Calculated properties

Within PBEsol, TiRh5Zn2 (I4/mmm) is found to have a bulk modulus of 225 GPa. Within HSE06, Ir replacing Cd (IrCd) in cadmium diarsenide (I4<sub>1</sub>22, no. 98) (substitution level 1/8) is found to have a calculated widest gap near the Fermi level of 0.457 eV and a calculated gap between filled and empty levels of 0.000 eV. Measurements on undoped CdAs2 (I4122) find a band gap of 1.0 eV (298 K). Pd substituting for Nb in D022 NbAl3 (I4/mmm) (1 in 9) was studied in r2SCAN, where its density of states within about 0.4 eV of the Fermi level equals 0.172 states/eV per atom. Within HSE06, the (100) surface of Zr3Al2 (P42/mnm) (15.2 Å film) is found to have a calculated band gap of 0.00 eV. Experiment gives bulk Zr3Al2 (P42/mnm) a band gap of 0 eV (metallic, no gap). Neutral interstitial O (O<sub>i</sub>) in Ba<sub>2</sub>Au<sub>3</sub> (R-3m, no. 166) (35-atom host supercell) was studied in TM, where its density of states within about 0.4 eV of the Fermi level equals 0.483 states/eV per atom. Within PBEsol, V<sub>4</sub>C<sub>2</sub>PS(11-20) surface (P-6m2, no. 187) (4.6 Å thick layer) is found to have a surface energy of 2.45 J/m². CuHg2GaTe4 (I-4) was studied in optB86b-vdW, where its calculated gap between filled and empty levels equals 0.000 eV. Cd<sub>3</sub>Zn<sub>2</sub>S<sub>5</sub> (Imm2, no. 44) was studied in HSE06, where its calculated band gap equals 2.41 eV. Pb<sub>5</sub>SSe<sub>3</sub>Te (Cm, no. 8) was studied in PET-OMAD-S (machine-learned potential), where its formation energy equals -0.49 eV per atom. Within HSE06, Ba replacing Sr (BaSr) in SrZn<sub>2</sub>Al<sub>6</sub> (P4/mmm, no. 123) (substitution level 1/4) (remark: doubtful) is found to have a density of states within about 0.4 eV of the Fermi level of 0.357 states/eV per atom. lithium superoxide(001) surface (Pa-3, no. 205) (9.6 Å thick layer) was studied in HSE06, where its calculated smallest direct gap equals 1.839 eV. Within vdW-DF2, the (001) surface of NiV2S4 (C2/m) (5.2 Å film) is found to have a calculated band gap of 0.00 eV. Li replacing Ni (LiNi) in rhombohedral perovskite LaNiO<sub>3</sub> (substitution level 1/8) was studied in HSE06, where its density of states within about 0.4 eV of the Fermi level equals 0.071 states/eV per atom, its spin polarisation near the Fermi level equals 99.49 %, its net spin moment of the cell equals 5 μB and its largest spin moment on one atom equals 1.429 μB. Within r2SCAN, a neutral Pd vacancy (11-fold site) in MnPd5As (P4/mmm) (28-atom cell) is found to have a density of states within about 0.4 eV of the Fermi level of 0.324 states/eV per atom, a spin polarisation near the Fermi level of 20.88 %, a net spin moment of the cell of 18.51 μB and a largest spin moment on one atom of 4.368 μB. RbNaHg<sub>2</sub>Br<sub>6</sub>(11-20) surface (R-3, no. 148) (7.1 Å thick layer) was studied in HSE12s+SOC (remark: doubtful: the cells may differ in a second way, such as a distortion that only some of them made, so their differences needn't come from the stated change), where its electron affinity equals 3.67 eV. A neutral O vacancy (site 1 of 6) in CuZn2WO6 (P1) (30-atom cell, from the pure elements) was studied in AM05 (remark: doubtful: it includes the strain energy of another functional's geometry), where its formation energy equals 3.13 eV. Within r2SCAN, barium hexaboride(311) surface (Pm-3m, no. 221) (5.1 Å thick layer) is found to have an ionization potential of 3.02 eV. Ni replacing Ge (NiGe) in stannite Cu<sub>2</sub>ZnGeTe<sub>4</sub> (substitution level 1/4) was studied in PBEsol (remark: doubtful), where its substitution energy equals 0.43 eV. L12 Cu<sub>3</sub>Zn(111) surface (8.4 Å thick layer) was studied in HSE06, where its calculated band gap equals 0.00 eV. Within r2SCAN, Ta<sub>2</sub>CoRu<sub>3</sub> (R-3m, no. 166) is found to have a density of states within about 0.4 eV of the Fermi level of 1.146 states/eV per atom. A neutral Ir vacancy (VIr) (site 1 of 2) in MgIr<sub>3</sub> (I4/mmm, no. 139) (32-atom supercell, Ir-rich conditions) was studied in PET-OMat-S (machine-learned potential), where its formation energy equals 2.27 eV. Within LDA, Zr replacing Cr (ZrCr) in cubic Laves phase TaCr<sub>2</sub> (substitution level 1/16) (remark: doubtful: it includes the strain energy of another functional's geometry) is found to have a substitution energy of 1.47 eV. Ge replacing Al (GeAl) (next to 2 Al, 4 B and 8 Ru) in Ru<sub>4</sub>Al<sub>3</sub>B<sub>2</sub> (P4/mmm, no. 123) (substitution level 1/12) was studied in WC, where its density of states within about 0.4 eV of the Fermi level equals 0.273 states/eV per atom. CaNiGa2 (Cmcm) was studied in r2SCAN, where its formation energy equals -0.53 eV per atom.